First-principles data

When a shorted metal-ferroelectric-metal structure of Pca2_1 Hf0.5Zr0.5O2(111) with Ru(0001) as top and bottom electrodes (6 cation planes thick, ordered alloy, hcp Ru strained to fit the film, abrupt single-domain model, polarization counted from cubic fluorite, polarized from bottom to top, with one added H atom in the top electrode, one per 45 Å², neutral cell) is calculated with LDA on r2SCAN+rVV10 geometries (remark: not checked against measurements), the formation energy of the added H (relative to H2 at 0 K, uncorrected) is -0.25 eV.